crystal  symmetry  case  theory  result
Au5Pd  Cmmm, orthorhombic  -  EAM (force field)  volume 17 Å³/atom
AuP2  P2_1/c, monoclinic  -  r²SCAN  lowest optical phonon at the zone centre (negative if imaginary) 41.55 cm⁻¹; mean lattice thermal conductivity at 300 K 2.958 W/(m K); mean lattice thermal conductivity at 300 K with a single isotope of each element 2.958 W/(m K)
Ga2AlAs3  I-4m2  +2% biaxial strain in the (001) plane  r²SCAN  energy relative to the unstrained cell 6.543 meV/atom; mean in-plane stress, positive in tension 2.299 GPa
Cs3KRb2Au3Cl3  Cm  -  PET-MAD-S 1.6 (machine-learned potential)  transverse speed of sound in a polycrystal 1.239 km/s; elastic Debye temperature 119.4 K
SrCr2C2  I4/mmm  +0.5% biaxial strain in the (001) plane  r²SCAN  density of states within about 0.2 eV of the Fermi level 0.417 states/eV per atom; spin polarisation near the Fermi level 22.80 %; largest spin moment on one atom 1.864 μB; energy relative to the unstrained cell 0.148 meV/atom; mean in-plane stress, positive in tension 0.841 GPa
SrAlSnH  P3m1  -  PBEsol+D3(BJ)  mean electron mass 0.32 m_e
ordered Sn0.5Ge0.5O2  Cmmm, orthorhombic  biaxially strained by -1.5% in the (001) plane  GW (G0W0 from HSE06)  calculated smallest direct gap 3.894 eV
AgTlGeBr6  P312  -  HSE06  elastic Debye temperature 97.15 K
InPt2Y2  Immm, orthorhombic  -  LDA  lowest optical phonon at the zone centre (negative if imaginary) 70.32 cm⁻¹
CuPt2Mo  Pmmm, orthorhombic  -  GGA-PBEsol  Poisson's ratio (Hill average) 0.309; longitudinal speed of sound in a polycrystal 5.115 km/s; transverse speed of sound in a polycrystal 2.691 km/s; elastic Debye temperature 370.5 K
Ga2AlPd2Y  P-3m1, trigonal  in the unit cell of YPd2ZnGa2  r²SCAN  mean distance to the nearest neighbour 2.638 Å; mean distance from the Al site to its 14 nearest neighbours 2.882 Å
Ru4ZrSi3  P4/mmm, tetragonal  -  r²SCAN+rVV10  volume 13 Å³/atom